Simulation summary

Compound, System, Method, Remark, Result
Ga dangling bond (backed by three N) with Si in place of the Ga near the interface of SiO2 on the polar faces of GaN, "in the GaN, 0.7 Å away from interface 1 with SiO2, gallium face (0001)", HISS, one site in one model; the same calculation in HSE06 missed its lab check, transition level above valence band of GaN (+2/+1) 2.33 eV; transition level above valence band of GaN (+1/0) 3.49 eV
Si DB backed by three N atoms near the interface of Si3N4 with the polar faces of GaN, "N-face (000-1) GaN/a-Si3N4 interface 2, 1.0 Å into the Si3N4", HISS, one site in one model; the same calculation in HSE06 missed its lab check, transition level above valence band of GaN (+1/0) 3.36 eV; transition level above valence band of GaN (0/-1) 3.79 eV
interstitial H near the interface of Al2O3 on GaN(0001), "5.1 Å into the amorphous Al2O3 from interface 1, the Ga face, (0001), of GaN against Al2O3, bonded to 1 O at charge +1, bonded to 1 Al at charge -1", HSE06, "one site in one model; one charge is only metastable; includes a wider rearrangement of the stack; the H stays a proton, with its electrons on the stack's own atoms; this method missed its lab check", transition level above valence band of GaN (+1/0) 5.04 eV; transition level below conduction band of GaN (+1/0) -1.83 eV; transition level above valence band of amorphous Al2O3 (+1/0) 5.99 eV; transition level below conduction band of amorphous Al2O3 (+1/0) -0.56 eV
N vacancy in the interfacial region of pseudomorphic Al0.25Ga0.75N on GaN(0001), "4.1 Å into the Al0.25Ga0.75N from interface 2, the N face, (000-1), of GaN against Al0.25Ga0.75N, at a site bonded to 1 Al + 3 Ga", HISS, one site in one model; the same calculation in HSE06 missed its lab check, transition level above valence band of GaN (+3/+1) 0.84 eV; transition level above valence band of GaN (+1/0) 3.58 eV; transition level above valence band of GaN (0/-1) 3.77 eV
a Ga dangling bond (backed by three N) with Ge in place of the Ga near the interface of Al2SiO5 on GaN(0001), "0.8 Å into the GaN from interface 1, the Ga face, (0001), of GaN against Al2SiO5", r²SCAN, one site in one model; the same calculation in HSE06 missed its lab check, transition level above valence band of GaN (+2/+1) 0.50 eV; transition level above valence band of GaN (+1/0) 1.17 eV